PBE0-D3(BJ) on r2SCAN+rVV10 geometries predicts that the reaction Si-N + NH3 → Si-NH2 + H-N of one molecule with one Si-N bond in Si₅₂N₅₆H₁₆ model of Si-rich a-SiN:H with 13% hydrogen content (at one 1.83 Å bond picked for a low product, with the attacked Si bonded to 3 N and 1 Si, and the leaving N to 3 Si at angles of 114° and 125° to the bond) (remark: the glass is a bond-switching model) has a computed gap of the cell at Γ (before the molecule comes) of 4.09 eV, a computed gap of the cell at Γ (with the molecule beside it, before it reacts) of 3.98 eV, a computed gap of the cell at Γ (at the transition state) of 4.03 eV and a computed gap of the cell at Γ (in the product) of 4.05 eV.

detailed balance with unit sticking on optB88-vdW//rev-vdW-DF2 gives Al(CH3CH(CH2)CH3)2(acac) adsorbed on Al-terminated RuAl(100) (acac: acetylacetonate) (remark: the same calculation in rev-vdW-DF2 missed its lab check on binding energies) a log10 of the desorption rate constant in s⁻¹ (200 °C) of -12.2, a log10 of the desorption rate constant in s⁻¹ (300 °C) of -6.4 and a log10 of the desorption rate constant in s⁻¹ (400 °C) of -2.3.

r2SCAN on r2SCAN+rVV10 geometries gives a Hf atom (bonded to 4 Cl, and to 2 O of the surface) of intact adsorbed HfCl4 on AlN(10-10), with one OH on each top Al and one H on each top N (coverage 1.08 per nm²) (remark: the surface is metastable, as it has a lower form) a Bader charge of Hf (ground state) of 2.49 e, a Bader charge of Hf (with the core hole, counting its charge) of 2.52 e and an adsorbate's gain of Bader electrons with the core hole (which overstates the charge transfer) of 0.22.

a collision-limit estimate on PBE0-D3(BJ) predicts that the gas-phase reaction SiCl3(SH) → SiCl3 + SH (remark: not checked against measurements) has a log10 of an upper bound on the high-pressure rate constant in s⁻¹ (200 °C) of -22.4, a log10 of an upper bound on the high-pressure rate constant in s⁻¹ (300 °C) of -15.4 and a log10 of an upper bound on the high-pressure rate constant in s⁻¹ (400 °C) of -10.5.

LAK on r2SCAN geometries predicts that an O atom (neighbours Zn at 1.95 Å (which has 4 O), Zn at 1.98 Å (4 O), Zn at 2.03 Å (4 O), Zn at 2.06 Å (4 O); H at 2.18 Å; 2.18 Å from the defect) at interstitial H (charge 0; as H on metal; nearest metals Zn at 1.7 Å, Zn at 1.7 Å, Zn at 2.6 Å, Zn at 2.8 Å and Zn at 2.9 Å) in amorphous In-Zn oxide (In:Zn = 1:5) (remark: a learned potential made the glass; this form is never the stable one in HSE06) has a net s spin on the atom (in its PAW sphere) of 0.005 electrons and a net p spin on the atom (in its PAW sphere) of 0.117 electrons.

TASK on r2SCAN geometries gives P-4m2 Si₃Ge with 3.12% of the Ge atoms replaced by P (3.8×10²⁰ cm⁻³) (chemically ordered alloy, periodic neutral impurities, r2SCAN lattice of the undoped host, spin-orbit coupling neglected) (remark: not checked against measurements; the sampled k-points may miss some valleys) a Fermi level above the conduction band edge of 0.342 eV.

r2SCAN+rVV10 predicts that SiBr4 adsorbed on bare Mo(110) (coverage 0.89 per nm², reacted: split into SiBr (on Mo) and 3 × Br (on Mo), 3 Br-Si bonds opened) has a nonlocal dispersion term of the adsorption energy of -0.80 eV.

rev-vdW-DF2 predicts that CH₂CHCH adsorbed on Rh(111) already carrying 9.9 O adatoms per square nanometre (1.01 nm² surface supercell) (remark: this method missed its lab check on clean surfaces; the layer rearranges into a higher form than its reference, and a lower one may exist; the search may have missed a lower arrangement of the layer) has a formation energy (against CH4(g) and H2(g)) of 3.58 eV and a change in adsorption energy from the clean surface (positive if weaker) of 1.31 eV.

rev-vdW-DF2//r2SCAN+rVV10 predicts that Si(OEt)4 adsorbed on bare bixbyite Y2O3(111) (molecular adsorption, coverage 0.52 nm⁻²) (remark: not checked against measurements) has an adsorption energy (negative if bound) of -2.57 eV.

HSE06 (relaxed in HSE06) predicts that amorphous indium gallium zinc oxide (In:Ga:Zn = 1:1:2 in atomic ratio) with interstitial oxygen (site hosting a peroxo group at defect charge 0, one O neighboring Ga at 1.94 Å and Zn at 1.98 and 2.24 Å, its partner Zn at 2.09 and 2.22 Å, Fermi level at the bottom of the conduction band, with respect to 1/2 O₂) (remark: a learned potential made the glass; not checked against measurements, and a related check on crystals missed; one site in one model) has a formation energy (charge 0) of 0.85 eV, a formation energy (charge -1) of -0.02 eV and a formation energy (charge -2) of -1.42 eV.

ωB97M-V//PBE0-D3(BJ) predicts that the gas-phase reaction InMe2(NMe2) → InHMe2 + MeN=CH2 (remark: not checked against measurements) has a reaction enthalpy at 298 K of 109.7 kJ/mol, a Gibbs energy of reaction at 298 K and 1 bar of 59 kJ/mol, a Gibbs energy of reaction at 500 K and 1 bar of 23 kJ/mol and a Gibbs energy of reaction at 700 K and 1 bar of -13 kJ/mol.

ωB97X-D3(BJ) gives the reactant complex of the gas-phase reaction Ru(C2H5)Cp(CO) + C6H5OH → RuH(OC6H5)(C2H5)Cp(CO) (singlet; second reactant: a molecular model of a phenolic hydroxyl; surface modeled: an oxidised carbon mask, or a resist) a H-O distance (bond that the reaction breaks) of 0.98 Å, a H-O Mayer bond order (bond that the reaction breaks) of 0.91, a Ru-H distance (bond that the reaction forms) of 2.66 Å, a Ru-H Mayer bond order (bond that the reaction forms) of 0.04, a Ru-O distance (bond that the reaction forms) of 3.57 Å and a Ru-O Mayer bond order (bond that the reaction forms) of 0.00.

B2GP-PLYP-D3(BJ)//ωB97X-D3(BJ) predicts that the gas-phase DI process e⁻ + SnH(CF₃) → 2e⁻ + SnH⁺ + CF₃ (remark: not checked against measurements) has a thermochemical threshold energy at 0 K of 9.58 eV.

transition-state theory on CCSD(T)//ωB97M-V with Lindemann falloff gives the gas-phase reaction Ni(Me-amd)2 → NiH(Me-amd) + CH3NC(CH3)NCH2 (Me-amd: N,N'-dimethylacetamidinate) (remark: the same calculation in ωB97M-V missed its lab check on main-group rates; the saddle lies below the separated products; a large T1 diagnostic; a ground state's spin is unsure; a bond opens before this saddle, over an unknown barrier; the products need a change of spin) a log10 of an upper bound on the rate constant in s⁻¹ (300 °C, in 100 Pa of N2) of -6.2.

ωB97M-V//ωB97X-D3(BJ) gives the gas-phase dissociation GaBr3(py)⁺ → GaBr3 + pyridine⁺ (py: pyridine) (remark: not checked against measurements) a dissociation energy at 0 K of 1.51 eV.

transition-state theory on HSE06//r2SCAN+rVV10 gives a single Au adatom on Si(111), with one H on each top Si atom (remark: the same calculation in r2SCAN+rVV10 missed its lab check on barriers; it has partly or wholly broken a bond of the surface; the prefactor is assumed, and may be tenfold off) a rate per path of hopping in the easiest direction (25 °C) of 59 s⁻¹, a rate per path of hopping in the easiest direction (100 °C) of 12000 s⁻¹, a rate per path of hopping in the easiest direction (250 °C) of 5.7e+06 s⁻¹ and a rate per path of hopping in the easiest direction (400 °C) of 1.8e+08 s⁻¹.

PBEsol predicts that a TiO₂/GeO₂ superlattice (rutile phase, (101) stacking) (2/1 cation-layer period, stress-free, P21/c symmetry, axes of the parent rutile cell) (remark: the same calculation in PBEsol on the r2SCAN+rVV10 structure missed its lab check) has an optical permittivity along a of 5.85, an optical permittivity along b of 6.04 and an optical permittivity along c of 6.99.

r2SCAN + a Boltzmann size-effect model gives MgCu2 (Fd-3m) ((111) top surface, current along [10-1], single crystal with fully diffuse surfaces) (remark: not checked against measurements; its bulk resistivity comes from a calculation that missed its lab check) a thin-film resistivity at 295 K (5 nm thick) of 9.68 μΩ cm, a thin-film resistivity at 295 K (10 nm thick) of 7.33 μΩ cm and a thin-film resistivity at 295 K (20 nm thick) of 6.00 μΩ cm.

r2SCAN+rVV10 predicts that H_ad on free-standing ML GaS (remark: the same atoms are lower as another defect; not checked against measurements) has a binding energy of the free neutral atom to the sheet (positive if bound) of 0.43 eV.

ωB97M-V/SMD//B3LYP-D4 predicts that the second intermediate in the aqueous cleavage of the Si-O bond of Si-OH at a corner of the cage Si4O6, whose other corners bear H (a cluster model of SiO2) by HF (3 further explicit waters, etchant at 1 mol/L, associative path; at this point: adduct) has a Si-O Wiberg bond order (bond to the leaving group) of 0.45, an intrinsic atomic orbital charge on the central Si of 1.93 e, an intrinsic atomic orbital charge on the leaving O of -0.71 e and a Si-F Wiberg bond order (new bond) of 0.62.

B2GP-PLYP-D3(BJ)//ωB97X-D3(BJ) gives the gas-phase dissociative ionization e⁻ + SeMeBr → SeMe⁺ + Br + 2 e⁻ (remark: not checked against measurements) a thermochemical threshold energy at 0 K of 10.94 eV.

RPBE//rev-vdW-DF2 predicts that AlHI₂* → AlHI* + I* on Al/Ni-terminated NiAl(110) has an activation barrier from the adsorbed reactant of 0.10 eV and an energy of the transition state relative to the gas-phase reactant of -1.16 eV.

rev-vdW-DF2 gives the reaction Al(CH3)3Br* → Al(CH3)3* + Br* on Al/Sc-terminated Al3Sc(111) (remark: this method missed its lab check; an adsorbate has partly split) an activation barrier from the adsorbed reactant of 0.06 eV.

ωB97M-V//ωB97X-D3(BJ) gives gaseous CH3CH2CO (remark: not checked against measurements) an adiabatic electron affinity of 0.40 eV.

rev-vdW-DF2 predicts that the reaction Ru(EtCp)2* → Ru(EtCp)* + (EtCp)* on Ru(10-15) precovered with 1.2 (EtCp) per nm² (1.69 nm² cell) has a Ru-C distance in the transition state (breaking bond) of 2.66 Å, a magnitude of the transition state's imaginary frequency (rigid slab) of 55 cm-1, a net Bader charge on the adsorbate in the transition state of -0.40 e and a zero-point correction to the forward barrier of -0.01 eV.

HSE06 gives the oxygen vacancy after NH addition in the near-interface region of an all-amorphous SiO₂-on-InGaZnO₄ stack (model #2) (3.2 Å into the a-InGaZnO₄ from interface 1) (remark: one site in one model; the passivant doesn't stay bonded at the defect) a net spin moment (charge state +2) of 0.00 μB.

scalar-relativistic r2SCAN gives an isolated pair of neutral Si and Sb atoms (lowest electronic state found, the interaction energy over the bare nuclei's repulsion) (remark: not checked against measurements; the basis may hold a barely bound electron too tightly) a screening function (0.4 Å apart) of 0.0971.

LAK gives N substituting for O in a TiN(001)/monoclinic ZrO₂(010)/TiN(001) stack (3-fold Zr-coordinated site in m-ZrO₂, 9.8 Å from the electrode's outermost plane at interface 1, 9.2×10¹³ cm⁻²) (remark: one site in one model; not checked against measurements) a formation energy at the electrode's Fermi level (against N2 molecules and O2 molecules) of 3.03 eV.

transition-state theory with Eckart tunneling on r2SCAN-D4//ωB97X-D3(BJ) predicts that the gas-phase reaction Hf(CH3O)(MeCp)2(CH3) + cyclo[NHSiH2NHSiH2] → Hf(NHSiH2NHSiH2CH3)(CH3O)(MeCp)2 (second reactant: a molecular model of a silazane ring of two Si; surface modeled: silicon nitride) (remark: not checked against measurements; a structure keeps a stray imaginary mode) has a log10 of the rate constant in cm³ molecule⁻¹ s⁻¹ (100 °C, high-pressure limit) of -26.7, a log10 of the rate constant in cm³ molecule⁻¹ s⁻¹ (200 °C, high-pressure limit) of -24.6, a log10 of the rate constant in cm³ molecule⁻¹ s⁻¹ (300 °C, high-pressure limit) of -23.2 and a log10 of the rate constant in cm³ molecule⁻¹ s⁻¹ (400 °C, high-pressure limit) of -22.2.

harmonic transition-state theory on RPBE//rev-vdW-DF2 predicts that the surface step IrH(CO)₃* + H* → Ir(CO)₃* + H₂* on the (111) face of iridium (remark: a lower path, on which other bonds change too, may exist) has a log10 of the forward rate constant in s⁻¹ (200 °C, per site at unit coverages) of 4.2, a log10 of the forward rate constant in s⁻¹ (300 °C, per site at unit coverages) of 6.0, a log10 of the forward rate constant in s⁻¹ (400 °C, per site at unit coverages) of 7.3 and a log10 of the backward rate constant in s⁻¹ (300 °C, per site at unit coverages) of 7.6.

DD-r2SCAN gives a Ti dopant on a Hf site in ferroelectric orthorhombic HfO₂ (energetically preferred configuration in each charge state) (remark: not checked against measurements) a transition level above valence band (0/-1) of 4.04 eV, a pressure coefficient of the transition level's height above the valence band (0/-1) of 20 meV/GPa and a pressure coefficient of the transition level's depth below the conduction band (0/-1) of -8 meV/GPa.

ωB97M-V//ωB97X-D3(BJ) predicts that the gas-phase dissociation SiCl(OH)2⁻ → SiCl(OH) + OH⁻ (remark: not checked against measurements) has a dissociation energy at 0 K of 3.71 eV.